GW (G₀W₀@r2SCAN) gives LiZn2BO4 (space group Pnma) a calculated electronic band gap of 5.74 eV.
r2SCAN+rVV10 gives Mo$_2$PdPb$_2$Se$_4$ (space group P$\bar{3}$m1) a transport spin polarisation P$_t$ (negative for minority spin) of 0.0 %, a root-mean-square band velocity at E$_F$ of 6.61 10⁵ m/s, a lowest intraband plasma frequency over all polarization directions of 0.45 eV, a ρλ of 25.5 10⁻¹⁶ Ω m², a resistivity–mean free path product along the most favorable axis of 17.2 10⁻¹⁶ Ω m² and a product of bulk resistivity and mean free path along the least favourable axis of 742.9 10⁻¹⁶ Ω m².
PBEsol, from the optical spectrum predicts that Ni$_2$SrAs$_2$ (space group I4/mmm) (wavelength: 633, thickness: 10) has a plasma frequency ω$_p$ of the free electrons of 4.56 eV.
r²SCAN gives O3-ScNaO$_2$ a high-frequency relative permittivity of 3.56, a lowest optical phonon frequency of 172 cm⁻¹, a maximum zone-center phonon frequency with LO-TO splitting of 659 cm⁻¹ and an inverse effective dielectric constant (1/ε$_∞$ − 1/ε_0) of 0.213.
PBEsol gives Ga$_2$BaO$_4$ (space group I$\bar{4}$) a magnetization M of 0.00 μB/atom.
HSE06 predicts that PbHgI4 (space group P1) has a calculated electronic band gap of 2.09 eV.
r²SCAN gives ReMo$_2$ (space group I4/mmm) a crystallographic density D$_x$ of 13.63 g/cm3, an atomization energy per atom of 6.22 eV per atom and a total DOS at the Fermi energy of 0.816 per eV per atom.
r2SCAN+U predicts that YbCu2Si2 (space group I4/mmm) has a divalent-to-trivalent valence transition energy of -0.04 eV per ion and a (V$_{divalent}$ − V$_{trivalent}$)/V$_{divalent}$ of 4.2 %.